[r2SCAN] HfOS (hafnium oxysulfide) (P4/nmm): hole mass (in the ab plane) = 0.54 m_e, hole mass (along c) = 1.2 m_e
[r2SCAN] HfTiPd2Cu2In2 (P-4m2): electrons per atom (filled shells, Hf 5d) = 3.1, band centre from the Fermi level (filled shells, Hf 5d) = -2.64 eV, electrons per atom (filled shells, Ti 3d) = 2.9, band centre from the Fermi level (filled shells, Ti 3d) = -1.78 eV, electrons per atom (filled shells, Pd 4d) = 9.2, band centre from the Fermi level (filled shells, Pd 4d) = -3.71 eV